Calculated properties

r2SCAN meta-GGA gives AuCu2GaTe4 (I-42m) a density of states within about 0.4 eV of the Fermi level of 0.525 states/eV per atom.